Crystal & Symmetry & Method & Enthalpy of formation [eV per atom] \\
\hline
AgIn3Sn2Se8 & R3m, rhombohedral & r2SCAN+rVV10 & -0.50 \\
Ti6IrC4 & Cmcm, orthorhombic & r2SCAN meta-GGA & -0.93 \\
RbH2ICl8 & P-1 & r2SCAN+rVV10 & -0.75 \\
CaNF & C2/m, monoclinic & r2SCAN meta-GGA & -2.38 \\
Sr2YBiCu2O7 & Ima2, orthorhombic & r2SCAN meta-GGA & -2.17 \\
BaMgAu4In2 & R-3m, rhombohedral & r2SCAN meta-GGA & -0.54 \\
Ce3RuSn6 & Cmcm, orthorhombic & r2SCAN meta-GGA & -0.64 \\
BiInSnCl6 & P-31c, trigonal & r2SCAN+rVV10 & -1.13 \\
IrBrCl6 & C2/c, monoclinic & r2SCAN+rVV10 & -0.44 \\
Cs2PbO3 & Cmcm, orthorhombic & r2SCAN meta-GGA & -1.35 \\
Li3MnSb4O12 & P1, triclinic & r2SCAN+U & -1.83 \\
La3Pt3Bi4 & I-43d, cubic & r2SCAN+rVV10 & -1.03 \\
Cs2PuO2Br4 & P21/c, monoclinic & r2SCAN+U & -2.05 \\
C7H5FO2 & P21/c & r2SCAN+rVV10 & -0.43 \\
ZrPtZn5 & P4/mmm & r2SCAN meta-GGA & -0.41 \\
RbLiSeO4 & P63, hexagonal & r2SCAN meta-GGA & -1.56 \\
Mg2Ru5SiB2 & P4/mbm & r2SCAN meta-GGA & -0.35 \\
NaInTeS & Cc, monoclinic & r2SCAN+rVV10 & -0.88 \\
Rb4TeS & P4/mmm, tetragonal & r2SCAN+rVV10 & -1.19 \\
Mg2PdAu6 & C2/m & r2SCAN meta-GGA & -0.39 \\
CaAlPaO5 & C2/c, monoclinic & r2SCAN meta-GGA & -3.53 \\
Mn2Pt4Cu3 & C2/m, monoclinic & r2SCAN meta-GGA & -0.41 \\
Fr2(OH)Cl & P21/m, monoclinic & r2SCAN+rVV10 & -1.73 \\
SrAu10Bi & Pmmm & r2SCAN meta-GGA & -0.21 \\